{"formula": "BaMg2Ge2", "sg": "I4/mmm", "case": "r2SCAN structure", "xc": "LAK + Boltzmann transport with a constant mean free path", "remark": "the same calculation in r2SCAN missed its lab check; the mean Hall coefficient's sign depends on the scattering that is assumed", "normal Hall coefficient at 295 K (low field along a, negative for n-type conduction) [×10⁻¹⁰ m³/C]": 11.1, "low-field ordinary Hall coefficient R_H at 295 K for B ∥ c [×10⁻¹⁰ m³/C]": -6.08, "orientationally averaged weak-field ordinary Hall coefficient at 295 K [×10⁻¹⁰ m³/C]": 5.35}
{"formula": "Al₃Ru₂", "sg": "I4/mmm", "case": "r2SCAN structure", "xc": "r2SCAN+SOC + Boltzmann transport with a constant mean free path", "remark": "the same calculation in r2SCAN missed its lab check; so anisotropic that a polycrystal's value can lie far from the mean", "normal Hall coefficient at 295 K (low field along a, negative for n-type conduction) [×10⁻¹⁰ m³/C]": 2.92, "low-field ordinary Hall coefficient R_H at 295 K for B ∥ c [×10⁻¹⁰ m³/C]": 3.85, "orientationally averaged weak-field ordinary Hall coefficient at 295 K [×10⁻¹⁰ m³/C]": 3.23}
{"formula": "Pd₃B", "sg": "Pnma", "case": "r2SCAN structure, axes c < a < b", "xc": "LAK + Boltzmann transport with a constant relaxation time", "remark": "the same calculation in r2SCAN missed its lab check on Hall coefficients for a constant mean free path", "normal Hall coefficient at 295 K (low field along a, negative for n-type conduction) [×10⁻¹⁰ m³/C]": 0.376, "ordinary R_H at 295 K (H ∥ b, low-field limit, negative if electron-like) [×10⁻¹⁰ m³/C]": 0.478, "low-field ordinary Hall coefficient R_H at 295 K for B ∥ c [×10⁻¹⁰ m³/C]": -4.48, "orientationally averaged weak-field ordinary Hall coefficient at 295 K [×10⁻¹⁰ m³/C]": -1.21}
{"formula": "delafossite platinum cobaltate", "xc": "RPBE + Boltzmann transport with electron-phonon scattering", "remark": "the same calculation in r2SCAN missed its lab check on Hall coefficients for a constant mean free path; so anisotropic that a polycrystal's value can lie far from the mean; may not be converged; the functionals disagree on the Hall coefficient's sign", "normal Hall coefficient at 295 K (low field along a, negative for n-type conduction) [×10⁻¹⁰ m³/C]": 11.7, "low-field ordinary Hall coefficient R_H at 295 K for B ∥ c [×10⁻¹⁰ m³/C]": -1.09, "orientationally averaged weak-field ordinary Hall coefficient at 295 K [×10⁻¹⁰ m³/C]": 7.42}
{"formula": "AuCa", "sg": "Cmcm", "case": "r2SCAN structure, axes a < c < b", "xc": "HSE06 + Boltzmann transport with a constant mean free path", "remark": "the same calculation in r2SCAN missed its lab check; a component's sign depends on the scattering that is assumed", "normal Hall coefficient at 295 K (low field along a, negative for n-type conduction) [×10⁻¹⁰ m³/C]": 0.932, "ordinary R_H at 295 K (H ∥ b, low-field limit, negative if electron-like) [×10⁻¹⁰ m³/C]": -0.258, "low-field ordinary Hall coefficient R_H at 295 K for B ∥ c [×10⁻¹⁰ m³/C]": -1.63, "orientationally averaged weak-field ordinary Hall coefficient at 295 K [×10⁻¹⁰ m³/C]": -0.319}
{"formula": "AgHf₂", "sg": "I4/mmm", "xc": "r2SCAN + Boltzmann transport with electron-phonon scattering", "remark": "this method missed its lab check on Hall coefficients for a constant mean free path", "normal Hall coefficient at 295 K (low field along a, negative for n-type conduction) [×10⁻¹⁰ m³/C]": 9.92, "low-field ordinary Hall coefficient R_H at 295 K for B ∥ c [×10⁻¹⁰ m³/C]": 3.00, "orientationally averaged weak-field ordinary Hall coefficient at 295 K [×10⁻¹⁰ m³/C]": 7.61, "lattice-scattering-limited Hall mobility at 295 K based on averages over directions [cm²/Vs]": 42}
{"formula": "Al₂Ca₃Ge₂", "sg": "Immm", "case": "r2SCAN structure, axes a < b < c", "xc": "LAK + Boltzmann transport with a constant relaxation time", "remark": "the same calculation in r2SCAN missed its lab check on Hall coefficients for a constant mean free path; a component's sign depends on the scattering that is assumed; so anisotropic that a polycrystal's value can lie far from the mean", "normal Hall coefficient at 295 K (low field along a, negative for n-type conduction) [×10⁻¹⁰ m³/C]": 3.65, "ordinary R_H at 295 K (H ∥ b, low-field limit, negative if electron-like) [×10⁻¹⁰ m³/C]": -0.155, "low-field ordinary Hall coefficient R_H at 295 K for B ∥ c [×10⁻¹⁰ m³/C]": 4.67, "orientationally averaged weak-field ordinary Hall coefficient at 295 K [×10⁻¹⁰ m³/C]": 2.72}
{"formula": "PdMg₂Sr", "sg": "Cmcm", "case": "r2SCAN structure, axes a < c < b", "xc": "r2SCAN + Boltzmann transport with a constant mean free path", "remark": "this method missed its lab check; a component's sign depends on the scattering that is assumed; the bands' parts of the mean Hall coefficient nearly cancel, so unequal scattering could change even its sign; so anisotropic that a polycrystal's value can lie far from the mean", "normal Hall coefficient at 295 K (low field along a, negative for n-type conduction) [×10⁻¹⁰ m³/C]": -0.950, "ordinary R_H at 295 K (H ∥ b, low-field limit, negative if electron-like) [×10⁻¹⁰ m³/C]": -3.23, "low-field ordinary Hall coefficient R_H at 295 K for B ∥ c [×10⁻¹⁰ m³/C]": 0.041, "orientationally averaged weak-field ordinary Hall coefficient at 295 K [×10⁻¹⁰ m³/C]": -1.38}
{"formula": "PbZn₅La₂", "sg": "Cmcm", "case": "r2SCAN structure, axes a < c < b", "xc": "LAK + Boltzmann transport with a constant relaxation time", "remark": "the same calculation in r2SCAN missed its lab check on Hall coefficients for a constant mean free path; a component's sign depends on the scattering that is assumed; so anisotropic that a polycrystal's value can lie far from the mean", "normal Hall coefficient at 295 K (low field along a, negative for n-type conduction) [×10⁻¹⁰ m³/C]": -9.02, "ordinary R_H at 295 K (H ∥ b, low-field limit, negative if electron-like) [×10⁻¹⁰ m³/C]": 0.590, "low-field ordinary Hall coefficient R_H at 295 K for B ∥ c [×10⁻¹⁰ m³/C]": 6.30, "orientationally averaged weak-field ordinary Hall coefficient at 295 K [×10⁻¹⁰ m³/C]": -0.708}
{"formula": "TiP-type HfAs", "sg": "P6₃/mmc", "case": "r2SCAN structure", "xc": "r2SCAN + Boltzmann transport with a constant relaxation time", "remark": "this method missed its lab check on Hall coefficients for a constant mean free path", "normal Hall coefficient at 295 K (low field along a, negative for n-type conduction) [×10⁻¹⁰ m³/C]": -19.6, "low-field ordinary Hall coefficient R_H at 295 K for B ∥ c [×10⁻¹⁰ m³/C]": -7.59, "orientationally averaged weak-field ordinary Hall coefficient at 295 K [×10⁻¹⁰ m³/C]": -15.6}
{"formula": "Zn₃Ni₂Ca", "sg": "P6/mmm", "case": "r2SCAN structure", "xc": "r2SCAN + Boltzmann transport with a constant mean free path", "remark": "this method missed its lab check; may not be converged; so anisotropic that a polycrystal's value can lie far from the mean", "normal Hall coefficient at 295 K (low field along a, negative for n-type conduction) [×10⁻¹⁰ m³/C]": 1.52, "low-field ordinary Hall coefficient R_H at 295 K for B ∥ c [×10⁻¹⁰ m³/C]": 0.592, "orientationally averaged weak-field ordinary Hall coefficient at 295 K [×10⁻¹⁰ m³/C]": 1.21}
{"formula": "Ca2Pd2Ag", "sg": "Immm", "case": "r2SCAN structure, axes a < b < c", "xc": "LAK + Boltzmann transport with a constant mean free path", "remark": "the same calculation in r2SCAN missed its lab check", "normal Hall coefficient at 295 K (low field along a, negative for n-type conduction) [×10⁻¹⁰ m³/C]": -2.97, "ordinary R_H at 295 K (H ∥ b, low-field limit, negative if electron-like) [×10⁻¹⁰ m³/C]": -4.57, "low-field ordinary Hall coefficient R_H at 295 K for B ∥ c [×10⁻¹⁰ m³/C]": -1.95, "orientationally averaged weak-field ordinary Hall coefficient at 295 K [×10⁻¹⁰ m³/C]": -3.16}
{"formula": "GaY₃C", "sg": "Pm3̄m", "case": "r2SCAN structure", "xc": "LAK + Boltzmann transport with a constant relaxation time", "remark": "the same calculation in r2SCAN missed its lab check on Hall coefficients for a constant mean free path; its Fermi surface is small, so slight doping could change this greatly", "295 K ordinary Hall coeff. (low field, − for electrons, + for holes) [×10⁻¹⁰ m³/C]": -236}
{"formula": "Y2Rh3Sn5", "sg": "Cmc21", "case": "r2SCAN structure, axes a < c < b", "xc": "LAK + Boltzmann transport with a constant mean free path", "remark": "the same calculation in r2SCAN missed its lab check; so anisotropic that a polycrystal's value can lie far from the mean", "normal Hall coefficient at 295 K (low field along a, negative for n-type conduction) [×10⁻¹⁰ m³/C]": 8.48, "ordinary R_H at 295 K (H ∥ b, low-field limit, negative if electron-like) [×10⁻¹⁰ m³/C]": 4.24, "low-field ordinary Hall coefficient R_H at 295 K for B ∥ c [×10⁻¹⁰ m³/C]": 4.04, "orientationally averaged weak-field ordinary Hall coefficient at 295 K [×10⁻¹⁰ m³/C]": 5.59}
{"formula": "Al₂SrH₂", "sg": "P3̄m1", "case": "r2SCAN structure", "xc": "r2SCAN+SOC + Boltzmann transport with a constant mean free path", "remark": "the same calculation in r2SCAN missed its lab check; the mean Hall coefficient's sign depends on the scattering that is assumed", "normal Hall coefficient at 295 K (low field along a, negative for n-type conduction) [×10⁻¹⁰ m³/C]": -93.6, "low-field ordinary Hall coefficient R_H at 295 K for B ∥ c [×10⁻¹⁰ m³/C]": 35.0, "orientationally averaged weak-field ordinary Hall coefficient at 295 K [×10⁻¹⁰ m³/C]": -50.7}
{"formula": "RuNb", "sg": "P4/mmm", "case": "r2SCAN structure", "xc": "HSE06 + Boltzmann transport with a constant relaxation time", "remark": "the same calculation in r2SCAN missed its lab check on Hall coefficients for a constant mean free path; the lattice has imaginary phonons at 295 K in one or more functionals; the mean Hall coefficient's sign depends on the scattering that is assumed", "normal Hall coefficient at 295 K (low field along a, negative for n-type conduction) [×10⁻¹⁰ m³/C]": 0.161, "low-field ordinary Hall coefficient R_H at 295 K for B ∥ c [×10⁻¹⁰ m³/C]": 0.548, "orientationally averaged weak-field ordinary Hall coefficient at 295 K [×10⁻¹⁰ m³/C]": 0.290}
{"formula": "Tl₂Pd₃S₂", "sg": "R3̄m", "case": "r2SCAN structure", "xc": "r2SCAN + Boltzmann transport with a constant relaxation time", "remark": "this method missed its lab check on Hall coefficients for a constant mean free path; a component's sign depends on the scattering that is assumed", "normal Hall coefficient at 295 K (low field along a, negative for n-type conduction) [×10⁻¹⁰ m³/C]": -2.91, "low-field ordinary Hall coefficient R_H at 295 K for B ∥ c [×10⁻¹⁰ m³/C]": 3.05, "orientationally averaged weak-field ordinary Hall coefficient at 295 K [×10⁻¹⁰ m³/C]": -0.922}
{"formula": "Heusler Zn₂AuCu", "case": "r2SCAN structure", "xc": "r2SCAN+SOC + Boltzmann transport with a constant relaxation time", "remark": "the same calculation in r2SCAN missed its lab check on Hall coefficients for a constant mean free path; the lattice has imaginary phonons at 295 K in one or more functionals", "295 K ordinary Hall coeff. (low field, − for electrons, + for holes) [×10⁻¹⁰ m³/C]": 0.373}
{"formula": "fcc calcium", "case": "r2SCAN structure", "xc": "r2SCAN + Boltzmann transport with a constant mean free path", "remark": "this method missed its lab check; the bands' parts of the mean Hall coefficient nearly cancel, so unequal scattering could change even its sign", "295 K ordinary Hall coeff. (low field, − for electrons, + for holes) [×10⁻¹⁰ m³/C]": -0.293}
{"formula": "Hf5Sn4", "sg": "P63/mcm", "case": "r2SCAN structure", "xc": "PBEsol + Boltzmann transport with a constant relaxation time", "remark": "the same calculation in r2SCAN missed its lab check on Hall coefficients for a constant mean free path; so anisotropic that a polycrystal's value can lie far from the mean", "normal Hall coefficient at 295 K (low field along a, negative for n-type conduction) [×10⁻¹⁰ m³/C]": 1.70, "low-field ordinary Hall coefficient R_H at 295 K for B ∥ c [×10⁻¹⁰ m³/C]": 1.43, "orientationally averaged weak-field ordinary Hall coefficient at 295 K [×10⁻¹⁰ m³/C]": 1.61}
{"formula": "Sn₄Li₅Na₂", "sg": "R3̄m", "case": "r2SCAN structure", "xc": "r2SCAN + Boltzmann transport with a constant mean free path", "remark": "this method missed its lab check; so anisotropic that a polycrystal's value can lie far from the mean; numerically unsure, as it hardly conducts in one direction", "normal Hall coefficient at 295 K (low field along a, negative for n-type conduction) [×10⁻¹⁰ m³/C]": -0.766, "low-field ordinary Hall coefficient R_H at 295 K for B ∥ c [×10⁻¹⁰ m³/C]": -5.25, "orientationally averaged weak-field ordinary Hall coefficient at 295 K [×10⁻¹⁰ m³/C]": -2.26}
{"formula": "CdZr", "sg": "P4/nmm", "case": "r2SCAN structure", "xc": "PBEsol + Boltzmann transport with a constant mean free path", "remark": "the same calculation in r2SCAN missed its lab check; a component's sign depends on the scattering that is assumed", "normal Hall coefficient at 295 K (low field along a, negative for n-type conduction) [×10⁻¹⁰ m³/C]": 3.69, "low-field ordinary Hall coefficient R_H at 295 K for B ∥ c [×10⁻¹⁰ m³/C]": 0.135, "orientationally averaged weak-field ordinary Hall coefficient at 295 K [×10⁻¹⁰ m³/C]": 2.50}
{"formula": "Y3Ge5", "sg": "Fdd2", "case": "r2SCAN structure, axes a < c < b", "xc": "LAK + Boltzmann transport with a constant relaxation time", "remark": "the same calculation in r2SCAN missed its lab check on Hall coefficients for a constant mean free path; a component's sign depends on the scattering that is assumed; so anisotropic that a polycrystal's value can lie far from the mean", "normal Hall coefficient at 295 K (low field along a, negative for n-type conduction) [×10⁻¹⁰ m³/C]": 3.68, "ordinary R_H at 295 K (H ∥ b, low-field limit, negative if electron-like) [×10⁻¹⁰ m³/C]": 2.58, "low-field ordinary Hall coefficient R_H at 295 K for B ∥ c [×10⁻¹⁰ m³/C]": 8.74, "orientationally averaged weak-field ordinary Hall coefficient at 295 K [×10⁻¹⁰ m³/C]": 5.00}
{"formula": "Nb₃PbS₆", "sg": "P6₃/mcm", "case": "r2SCAN structure", "xc": "r2SCAN+SOC + Boltzmann transport with a constant relaxation time", "remark": "the same calculation in r2SCAN missed its lab check on Hall coefficients for a constant mean free path; so anisotropic that a polycrystal's value can lie far from the mean; numerically unsure, as it hardly conducts in one direction", "normal Hall coefficient at 295 K (low field along a, negative for n-type conduction) [×10⁻¹⁰ m³/C]": 6.49, "low-field ordinary Hall coefficient R_H at 295 K for B ∥ c [×10⁻¹⁰ m³/C]": 14.8, "orientationally averaged weak-field ordinary Hall coefficient at 295 K [×10⁻¹⁰ m³/C]": 9.25}